First-principles data

At the transition-state theory on r2SCAN+rVV10 level, the W monomer on Cu(111) with a quarter of the first-layer atoms replaced by Ge (remark: not checked against measurements; the adatom is metastable, as it's lower once it enters or rearranges the surface; functionals disagree on its spin; the added element's arrangement is assumed; the prefactor is assumed, and may be tenfold off; only a scale, as the barrier is under 3 kT) shows an exchange frequency per pathway with a surface atom at 400 °C of 1e+12 s⁻¹.